orthorhombic BaCaMgSbAs (Cmc2_1, No. 36)
functional: r2SCAN+rVV10
mean force-constant self-term for Ba: 55 N/m
mean force-constant self-term for Ca: 69 N/m
mean force-constant self-term for Mg: 83 N/m
mean force-constant self-term for Sb: 88 N/m
mean force-constant self-term for As: 82 N/m

tetragonal BaB2C2 (I4/mcm, No. 140)
functional: DFT-r2SCAN
mean force-constant self-term for Ba: 94 N/m
mean force-constant self-term for B: 372 N/m
mean force-constant self-term for C: 380 N/m

tetragonal Fe2GeO4 (I4_1/a, No. 88), at 600 kelvin
functional: r2SCAN+U
100 × F_cubic/F_harmonic at classical thermal displacements: 25
percent of heat-carrying phonon scattering due to four-phonon processes: 7
Wigner coherence term as a percentage of total κL: 12

orthorhombic Ti3SnO8 (Immm, No. 71)
functional: DFT-r2SCAN
Δa/a0 in percent at a ΔV/V0 of 1%: 0.19
relative change in lattice constant b (%) for a volume expansion of 1%: 0.39
Δc/c0 in percent at a ΔV/V0 of 1%: 0.42

hexagonal RbMnBr3 (P6_3/mmc, No. 194)
functional: DFT-HSE06
electronic dielectric constant: 3.18
refractive index: 1.78
n_max − n_min: 0.049
sub-bandgap reflectance: 0.079
αe: 15.4 Å³ per formula unit

monoclinic AgAlTeSe (Cc, No. 9)
functional: r2SCAN+rVV10
remark: without LO-TO splitting
top zone-centre optical mode: 355 cm⁻¹

chalcopyrite InAlAs2 (I-42d, No. 122)
functional: r2SCAN+rVV10
elastic compliance sum S11 + S12 at 0 K: 10.3 1/TPa
elastic compliance S13 at 0 K: -5.42 1/TPa
elastic compliance S33 at 0 K: 15.7 1/TPa

RhPSe (P213)
functional: DFT-r2SCAN
centre of the most intense infrared absorption band: 381 cm⁻¹
absolute infrared intensity of the most intense band: 521 km/mol
summed IR intensity ΣI_IR: 1045 km/mol
highest polar longitudinal optical phonon frequency: 408 cm⁻¹